DFT results

compound, case, theory, remark, "⟨ΔEB⟩ of O 1s (initial state, zero at the mean line inside the amorphous Al2O3) [eV]", minimum initial-state ΔBE(O 1s) vs. mean line in the a-Al2O3 interior [eV], highest initial-state contribution to the oxygen 1s binding-energy shift relative to the mean line inside the a-Al2O3 [eV]
Al2O3/4H-SiC(0001), model's 56 O atoms bonded to three Al in the amorphous Al2O3 in a stack, PBEsol on HSE06 geometries, atoms' shifts narrowly missed their lab check; one small model of the interface, 0.04, -1.39, 1.33